DFT results

a free-standing (111) film of 5 cation layers cut from polar orthorhombic (Pca21) ZrO2, polar axis c, with 1 H2O taken up on each face per 46 Å² cell
functional: one-shot HSE06 on r2SCAN+rVV10 orbitals and geometries
remark: the same calculation in r2SCAN+rVV10 missed its lab check; includes the effect of the field from its faces' net charge; it may have no barrier to the lower form; only metastable
energy of adsorption on the initially bare film, per H2O (negative when energetically favoured): -1.417 eV